Formula & System & Method & Remark & Result \\
\hline
amorphous HfO$_2$ with 6.7×10¹⁴ OH/cm² & bis(ethylcyclopentadienyl)ruthenium adsorbed on a full inhibitor layer of butanethiol (bound by BuSH + OH* → C4H9S* + H2O; 3.3 per nm²), simulation cell cross-section 1.19 nm² & transition-state theory on ωB97M-V//r²SCAN+rVV10 & not checked against measurements; one patch of a glass that a learned potential made; with estimated vibrations & Arrhenius parameter E$_a$ of molecular desorption at 250 °C 0.85 eV; base-10 logarithm of the rate constant for desorption of the intact molecule in s⁻¹ at 150 °C 8.1; base-10 logarithm of the rate constant for desorption of the intact molecule in s⁻¹ at 250 °C 10.1; base-10 logarithm of the rate constant for desorption of the intact molecule in s⁻¹ at 350 °C 11.4 \\
amorphous Si3N4 with 4.3 NH2 and 4.3 NH per nm² & (cyclopentadienyl)tris(dimethylamido)hafnium adsorbed on a full inhibitor layer of 1,2,4-triazole (bound by triazole + NH2* → C2H2N3* + NH3; 3.4 per nm²), less one molecule per cell,, 1.16 nm² cell & transition-state theory on HSE06-D3(BJ)//r²SCAN+rVV10 & not checked against measurements; one patch of a glass that a learned potential made; the slab has a lower form; with estimated vibrations & Arrhenius parameter E$_a$ of molecular desorption at 250 °C 1.13 eV; base-10 logarithm of the rate constant for desorption of the intact molecule in s⁻¹ at 150 °C 5.7; base-10 logarithm of the rate constant for desorption of the intact molecule in s⁻¹ at 250 °C 8.3; base-10 logarithm of the rate constant for desorption of the intact molecule in s⁻¹ at 350 °C 10.0 \\
methylated amorphous SiO$_2$ with 2.8 × 10¹⁴ Si-CH$_3$/cm² and 1.4 × 10¹⁴ OH/cm² (SiOCH model) & bis(2,4-dimethylpentadienyl)ruthenium adsorbed, simulation cell cross-section 1.45 nm² & transition-state theory on ωB97M-V//r²SCAN+rVV10 & not checked against measurements; one patch of a glass that a learned potential made; the slab may have a lower form & Arrhenius parameter E$_a$ of molecular desorption at 250 °C 0.95 eV; base-10 logarithm of the rate constant for desorption of the intact molecule in s⁻¹ at 150 °C 6.7; base-10 logarithm of the rate constant for desorption of the intact molecule in s⁻¹ at 250 °C 8.9; base-10 logarithm of the rate constant for desorption of the intact molecule in s⁻¹ at 350 °C 10.4; base-10 logarithm of the rate constant for desorption of the intact molecule in s⁻¹ at 450 °C 11.4 \\
clean Mo(110) surface & bis(tert-butylimido)bis(dimethylamido)molybdenum adsorbed on a full inhibitor layer of bis(dimethylamino)dimethylsilane (bound by SiMe2(NMe2)2 → SiC6H17N2* + ½ H2; 2.0 per nm²), less one molecule per cell,, simulation cell cross-section 1.54 nm² & transition-state theory on r²SCAN+rVV10 & not checked against measurements; the inhibitors move aside, over an unknown barrier; with estimated vibrations & Arrhenius parameter E$_a$ of molecular desorption at 250 °C 1.59 eV; log10 of the attempt frequency for molecular desorption in s⁻¹ at 250 °C 23.3; base-10 logarithm of the rate constant for desorption of the intact molecule in s⁻¹ at 150 °C 4.3; base-10 logarithm of the rate constant for desorption of the intact molecule in s⁻¹ at 250 °C 7.9; base-10 logarithm of the rate constant for desorption of the intact molecule in s⁻¹ at 350 °C 10.4 \\
clean Co(0001) surface & bis(cyclopentadienyl)cobalt adsorbed on a full inhibitor layer of acetylacetone (enol) (bound by Hacac → C5H7O2* + ½ H2; 2.7 per nm²), simulation cell cross-section 1.47 nm² & transition-state theory on rev-vdW-DF2//r²SCAN+rVV10 & not checked against measurements; with estimated vibrations & Arrhenius parameter E$_a$ of molecular desorption at 250 °C 0.48 eV; base-10 logarithm of the rate constant for desorption of the intact molecule in s⁻¹ at 150 °C 10.8; base-10 logarithm of the rate constant for desorption of the intact molecule in s⁻¹ at 250 °C 11.9; base-10 logarithm of the rate constant for desorption of the intact molecule in s⁻¹ at 350 °C 12.6 \\
Cu$_2$O(100) with 5.6 bridging OH/nm² (model of native copper oxide) & HfCl4 adsorbed on a full inhibitor layer of acetic acid (bound by AcOH + OH* → C2H3O2* + H2O; 5.6 per nm²), less one molecule per cell,, simulation cell cross-section 1.43 nm² & transition-state theory on HSE06-D3(BJ)//r²SCAN+rVV10 & not checked against measurements; with estimated vibrations & Arrhenius parameter E$_a$ of molecular desorption at 250 °C 1.75 eV; base-10 logarithm of the rate constant for desorption of the intact molecule in s⁻¹ at 150 °C -3.5; base-10 logarithm of the rate constant for desorption of the intact molecule in s⁻¹ at 250 °C 0.5; base-10 logarithm of the rate constant for desorption of the intact molecule in s⁻¹ at 350 °C 3.2 \\
amorphous Al$_2$O$_3$ with 7.2×10¹⁴ OH/cm² & Mo(CO)6 adsorbed on a full inhibitor layer of butyl(dimethylamino)dimethylsilane (bound by SiMe2(nBu)(NMe2) + H* → SiC6H15* + C2H7N; 2.7 per nm²), simulation cell cross-section 1.11 nm² & transition-state theory on optB88-vdW//r²SCAN+rVV10 & not checked against measurements; one patch of a glass that a learned potential made; the slab has a lower form; with estimated vibrations & Arrhenius parameter E$_a$ of molecular desorption at 250 °C 0.54 eV; base-10 logarithm of the rate constant for desorption of the intact molecule in s⁻¹ at 150 °C 10.0; base-10 logarithm of the rate constant for desorption of the intact molecule in s⁻¹ at 250 °C 11.3; base-10 logarithm of the rate constant for desorption of the intact molecule in s⁻¹ at 350 °C 12.1 \\
amorphous Ta$_2$O$_5$ with 4.7×10¹⁴ OH/cm² & (cyclopentadienyl)tris(dimethylamido)hafnium adsorbed, simulation cell cross-section 1.27 nm² & transition-state theory on HSE06-D3(BJ)//r²SCAN+rVV10 & not checked against measurements; one patch of a glass that a learned potential made; the slab has a lower form & Arrhenius parameter E$_a$ of molecular desorption at 250 °C 1.94 eV; base-10 logarithm of the rate constant for desorption of the intact molecule in s⁻¹ at 150 °C -1.1; base-10 logarithm of the rate constant for desorption of the intact molecule in s⁻¹ at 250 °C 3.3; base-10 logarithm of the rate constant for desorption of the intact molecule in s⁻¹ at 350 °C 6.3; base-10 logarithm of the rate constant for desorption of the intact molecule in s⁻¹ at 450 °C 8.4 \\
clean W(110) surface & bis(ethylbenzene)molybdenum adsorbed on a full inhibitor layer of acetylacetone (enol) (bound by Hacac → C5H7O2* + ½ H2; 2.7 per nm²), less one molecule per cell,, simulation cell cross-section 1.48 nm² & transition-state theory on optB88-vdW//r²SCAN+rVV10 & not checked against measurements; with estimated vibrations & Arrhenius parameter E$_a$ of molecular desorption at 250 °C 1.08 eV; base-10 logarithm of the rate constant for desorption of the intact molecule in s⁻¹ at 150 °C 6.9; base-10 logarithm of the rate constant for desorption of the intact molecule in s⁻¹ at 250 °C 9.5; base-10 logarithm of the rate constant for desorption of the intact molecule in s⁻¹ at 350 °C 11.1 \\
amorphous TiO$_2$ with 4.1×10¹⁴ OH/cm² & bis(ethylcyclopentadienyl)ruthenium adsorbed on a full inhibitor layer of bis(dimethylamino)dimethylsilane (bound by SiMe2(NMe2)2 + H* → SiC4H12N* + C2H7N; 2.0 per nm²), simulation cell cross-section 1.46 nm² & transition-state theory on HSE06-D3(BJ)//r²SCAN+rVV10 & not checked against measurements; one patch of a glass that a learned potential made; with estimated vibrations & Arrhenius parameter E$_a$ of molecular desorption at 250 °C 0.78 eV; base-10 logarithm of the rate constant for desorption of the intact molecule in s⁻¹ at 150 °C 8.9; base-10 logarithm of the rate constant for desorption of the intact molecule in s⁻¹ at 250 °C 10.7; base-10 logarithm of the rate constant for desorption of the intact molecule in s⁻¹ at 350 °C 11.9 \\
bare Cu(111) & bis(ethylcyclopentadienyl)ruthenium adsorbed on a full inhibitor layer of hexafluoroacetylacetone (enol) (bound by Hhfac → C5HO2F6* + ½ H2; 2.7 per nm²), less one molecule per cell,, 1.48 nm² cell & transition-state theory on rev-vdW-DF2//r²SCAN+rVV10 & not checked against measurements; the inhibitors move aside, over an unknown barrier; with estimated vibrations & Arrhenius parameter E$_a$ of molecular desorption at 250 °C 0.98 eV; base-10 logarithm of the rate constant for desorption of the intact molecule in s⁻¹ at 150 °C 6.5; base-10 logarithm of the rate constant for desorption of the intact molecule in s⁻¹ at 250 °C 8.8; base-10 logarithm of the rate constant for desorption of the intact molecule in s⁻¹ at 350 °C 10.3 \\
hydroxylated m-ZrO$_2$(-111) slab carrying 4.5 bridging OH per nm² & HfCl4 adsorbed on a full inhibitor layer of bis(dimethylamino)dimethylsilane (bound by SiMe2(NMe2)2 + H* → SiC4H12N* + C2H7N; 2.3 per nm²), less one molecule per cell,, simulation cell cross-section 1.33 nm² & transition-state theory on HSE06-D3(BJ)//r²SCAN+rVV10 & not checked against measurements; with estimated vibrations & Arrhenius parameter E$_a$ of molecular desorption at 250 °C 3.49 eV; base-10 logarithm of the rate constant for desorption of the intact molecule in s⁻¹ at 150 °C -24.3; base-10 logarithm of the rate constant for desorption of the intact molecule in s⁻¹ at 250 °C -16.4; base-10 logarithm of the rate constant for desorption of the intact molecule in s⁻¹ at 350 °C -11.0 \\
bare Ru(0001) & (1,3-cyclohexadiene)(p-cymene)ruthenium adsorbed, 1.01 nm² cell & transition-state theory on optB88-vdW//r²SCAN+rVV10 & not checked against measurements; crowded by its periodic images; the adsorbed molecule has a nearly broken bond & Arrhenius parameter E$_a$ of molecular desorption at 250 °C 2.83 eV; base-10 logarithm of the rate constant for desorption of the intact molecule in s⁻¹ at 150 °C -14.4; base-10 logarithm of the rate constant for desorption of the intact molecule in s⁻¹ at 250 °C -7.9; base-10 logarithm of the rate constant for desorption of the intact molecule in s⁻¹ at 350 °C -3.6; base-10 logarithm of the rate constant for desorption of the intact molecule in s⁻¹ at 450 °C -0.4 \\
bare TiN(100) & isopropoxodimethylaluminium adsorbed, 1.16 nm² cell & transition-state theory on rev-vdW-DF2//r²SCAN+rVV10 & not checked against measurements & Arrhenius parameter E$_a$ of molecular desorption at 250 °C 2.36 eV; base-10 logarithm of the rate constant for desorption of the intact molecule in s⁻¹ at 150 °C -7.7; base-10 logarithm of the rate constant for desorption of the intact molecule in s⁻¹ at 250 °C -2.3; base-10 logarithm of the rate constant for desorption of the intact molecule in s⁻¹ at 350 °C 1.3; base-10 logarithm of the rate constant for desorption of the intact molecule in s⁻¹ at 450 °C 3.9 \\
bare TiSi$_2$(001) in the C54 phase & trichloro(cyclopentadienyl)hafnium adsorbed, simulation cell cross-section 1.57 nm² & transition-state theory on optB88-vdW//r²SCAN+rVV10 & not checked against measurements; includes a rearrangement of the surface; the slab has a lower form & Arrhenius parameter E$_a$ of molecular desorption at 250 °C 2.74 eV; base-10 logarithm of the rate constant for desorption of the intact molecule in s⁻¹ at 150 °C -13.3; base-10 logarithm of the rate constant for desorption of the intact molecule in s⁻¹ at 250 °C -7.1; base-10 logarithm of the rate constant for desorption of the intact molecule in s⁻¹ at 350 °C -2.8; base-10 logarithm of the rate constant for desorption of the intact molecule in s⁻¹ at 450 °C 0.2 \\
clean Pt(111) surface & MoO2Cl2 adsorbed on a full inhibitor layer of bis(dimethylamino)dimethylsilane (bound by SiMe2(NMe2)2 → SiC6H17N2* + ½ H2; 1.2 per nm²), less one molecule per cell,, simulation cell cross-section 1.67 nm² & transition-state theory on rev-vdW-DF2//r²SCAN+rVV10 & not checked against measurements; with estimated vibrations & Arrhenius parameter E$_a$ of molecular desorption at 400 °C 1.01 eV; base-10 logarithm of the rate constant for desorption of the intact molecule in s⁻¹ at 250 °C 7.6; base-10 logarithm of the rate constant for desorption of the intact molecule in s⁻¹ at 400 °C 9.8; base-10 logarithm of the rate constant for desorption of the intact molecule in s⁻¹ at 550 °C 11.2 \\
amorphous MoO$_3$ with an OH density of 4.1 nm⁻², as a model of native Mo oxide & (cyclopentadienyl)tris(dimethylamido)hafnium adsorbed, simulation cell cross-section 1.46 nm² & transition-state theory on rev-vdW-DF2//r²SCAN+rVV10 & not checked against measurements; an electron probably moves on adsorption; one patch of a glass that a learned potential made & Arrhenius parameter E$_a$ of molecular desorption at 250 °C 0.97 eV; base-10 logarithm of the rate constant for desorption of the intact molecule in s⁻¹ at 150 °C 9.2; base-10 logarithm of the rate constant for desorption of the intact molecule in s⁻¹ at 250 °C 11.5; base-10 logarithm of the rate constant for desorption of the intact molecule in s⁻¹ at 350 °C 12.9 \\